Simulation summary

r²SCAN run on tetragonal Ba₂Au₄In₃Sb [P-4m2, tetragonal] finished: average atomic basin volume of barium from Bader analysis = 27.5 Å^3, average atomic basin volume of gold from Bader analysis = 28.9 Å^3, average atomic basin volume of indium from Bader analysis = 22.5 Å^3, average atomic basin volume of antimony from Bader analysis = 28.2 Å^3
r²SCAN run on HfTiAu2 [P4mm] finished: worst-axis resistivity scaling figure of merit ρ0 × λ = 25.0 ×10⁻¹⁶ Ω m²